[LDA] SnSiC2 (P-4m2): mixing enthalpy with respect to F-43m SiC and F-43m SnC = 96.55 meV atom⁻¹